First-principles data

Within hybrid DFT (HSE06), In3Se2S2 [Imma] (remark: doubtful: the cell and its end members may not have kept one structure) is found to have an energy of mixing from In3S4 and In3Se4 in the Fd-3m structure of 5.405 meV/atom.